Calculated properties

ordered Mg0.25Cd0.25Zn0.5S [I-4] by mBEEF => formation energy -1.04 eV atom⁻¹
BaSr2Al3Sn3H3 [R3] by PBEsol => elastic stiffness constant C13 20.67 GPa, elastic stiffness constant C33 49.79 GPa, elastic stiffness constant C44 34.30 GPa, Poisson's ratio ν_H in the Hill approximation 0.194, polycrystalline P-wave velocity 4.330 km s⁻¹, transverse sound velocity v_t of the polycrystalline aggregate 2.669 km s⁻¹
RuIr [P4/nmm], using the RuNi cell parameters by PBEsol => ab-plane electron-phonon resistivity at room temperature 3.573 μΩ-cm, 300 K lattice-scattering resistivity along c 4.422 μΩ-cm, EPC constant λ 0.396, electronic mean free path ℓ at room temperature 11.05 nm
BaAgGa3 [Fmm2] by MACE-MPA-0 (machine-learned potential) => cell volume per atom 23.6 Å^3/atom
SnPb3STeSe2 [Pmm2], under uniaxial strain of -1% in the [100] direction by r2SCAN => elastic strain energy 0.540 meV atom⁻¹, uniaxial stress (tension positive) -0.569 GPa
HfCoCuAl [Pmm2], using the TiCoCuAl cell parameters by PBEsol+DMFT => max. long-lived d moment (PM state) 0.147 μ_B, largest instantaneous d-shell magnetic moment 1.397 μ_B
Ag3SbO4 [P-43n], +2% [110] uniaxial strain, lateral dimensions fixed by HSE06 (remark: doubtful) => computed minimum direct band gap 0.892 eV
NaCaAs [F-43m] by RPA@r²SCAN => formation energy -1.00 eV atom⁻¹
SrMg3Cd2 [P6/mmm] by r2SCAN => formation energy -0.20 eV atom⁻¹
Mg2SiTe2Se2 [Fmm2] by HSEsol+SOC => computed energy gap 2.79 eV
In4Al2AsP5 [P3m1] by PBEsol => frequency of the lowest Γ-point optical mode (negative values denote imaginary frequencies) 33.68 1/cm
Ta2NbMoP4 [Pmm2] by MACE-MPA-0 (machine-learned potential) => frequency of the lowest Γ-point optical mode (negative values denote imaginary frequencies) 81.93 1/cm
ScPt2Al [P63/mmc] by r2SCAN => cell volume per atom 17.0 Å^3/atom
TiCu3 [Pmmn], under uniaxial strain of -0.5% in the [100] direction by PET-OMAD-S (machine-learned potential) => elastic strain energy 0.237 meV atom⁻¹, uniaxial stress (tension positive) -1.193 GPa
CaZrO3 [R-3] by HSE06 => bulk modulus 137 GPa; vs measured: CaZrO3 (Pnma): bulk modulus 154 GPa
TiMnGa [I4mm] by HSE06 => computed minimum direct band gap 0.569 eV, hole conductivity effective mass (directional harmonic mean) 1.595 m_e, G_H 102.2 GPa, E_VRH 255.0 GPa, elastic stiffness constant C11 317.4 GPa, elastic stiffness constant C12 104.3 GPa
cubic germanium(II) telluride [Fm-3m] by RPA@r²SCAN (remark: doubtful: it includes the strain energy of another functional's geometry) => ΔE relative to R3m 48.36 meV atom⁻¹
Gd3ScO [Pm-3m] by LDA+U (remark: not the ground state) => cell volume per atom 22.0 Å^3/atom
KAgTe [P4/nmm] by r2SCAN => formation energy -0.74 eV atom⁻¹
NbRu3 [I4/mmm] by LAK => DOS near E_F (about ±0.2 eV) 0.976 states/eV per atom, Fermi velocity averaged over the Fermi surface 4.803 10⁵ m/s
Sr2PtZn [R3m] by r2SCAN => cell volume per atom 33.2 Å^3/atom
Cu2ZnI2Cl2 [Cmm2] by PBEsol => polycrystalline P-wave velocity 3.134 km s⁻¹, transverse sound velocity v_t of the polycrystalline aggregate 1.643 km s⁻¹, Debye temperature derived from elastic moduli 186.2 K
Ti6AgTe2 [P-62m] by PET-OMAD-S (machine-learned potential) => formation energy -0.32 eV atom⁻¹
TiRhCu [C2/c] by r2SCAN => a-axis length 4.723 Å, b lattice parameter 7.877 Å, c 4.785 Å, mass per unit volume 8.576 g/cm3, mean nearest-neighbor separation 2.517 Å, conventional unit cell angle β 111.2 °